formula  space group  case  method  remark  result
triclinic Hf12Te3S  #1  +3.6% biaxial strain parallel to (001), zero out-of-plane strain  hybrid DFT (HSE06)  -  calculated band gap 0.0 eV
tetragonal Ca2ReO4  #139  -  TASK  -  density of states within about 0.2 eV of the Fermi level 0.249 states/eV per atom
monoclinic YNbSe4  #15  -  DFT (PBEsol)  -  volume 24 Å³ per atom
tetragonal HfFeAl5  #123  -  rMS-RPBEl  doubtful: the average over energy may be far from the value at the Fermi level itself, and can even change the other way  density of states within about 0.2 eV of the Fermi level 0.394 states/eV per atom
CdZn3Te4  I-42m  -  PET-OMat-S (machine-learned potential)  -  elastic constant C44 25.53 GPa; Poisson's ratio (Hill average) 0.300; longitudinal speed of sound in a polycrystal 3.467 km/s; transverse speed of sound in a polycrystal 1.852 km/s; elastic Debye temperature 195.8 K
tetragonal MnFeNi4Ga2  #123  +2% axial strain in the [001] direction  DFT (PBEsol)  -  density of states within about 0.2 eV of the Fermi level 0.683 states/eV per atom; spin polarisation near the Fermi level -46.91 %; largest spin moment on one atom 3.170 μB; energy relative to the unstrained cell 0.985 meV/atom; uniaxial stress, positive in tension 1.765 GPa
LiCrTe2  R-3m  -  hybrid DFT (HSE06)  -  calculated band gap 0.4 eV
rhombohedral Mg2ZrPbO6  #146  +1% isotropic strain within the (0001) plane  SCAN  -  calculated band gap 2.5 eV
orthorhombic CaRuN3  #63  -  DFT-LDA  -  density of states within about 0.2 eV of the Fermi level 0.458 states/eV per atom
monoclinic Mg2Cd5STe6  #8  -  DFT (PBEsol)  -  hole mass (harmonic mean over directions) 0.413 m_e
monoclinic Ta6Te  #15  -  DFT (r2SCAN)  -  volume 20 Å³ per atom
hexagonal Na2SeS  #186  +0.8% isotropic strain within the (10-10) plane  GW (G0W0@r2SCAN)  -  calculated smallest direct gap 2.727 eV
TiNiCuAl  P-3m1  -  hybrid DFT (HSE06)  -  density of states within about 0.2 eV of the Fermi level 0.374 states/eV per atom
triclinic C9H6FeO8  #2  under 1.5 GPa pressure  rVV10  without LO-TO splitting  highest zone-center phonon 3127 cm⁻¹
tetragonal Co4Ga3Sn  #123  -  PET-OMat-S (machine-learned potential)  -  shear modulus (Hill average) 47.08 GPa; Young's modulus (Hill average) 128.1 GPa; elastic constant C11 199.4 GPa; elastic constant C12 120.3 GPa; elastic constant C13 132.2 GPa; elastic constant C33 213.6 GPa
trigonal SrFe2O6  #162  -  hybrid DFT (HSE06)  not the ground state  magnetic moment 0.7 μB per atom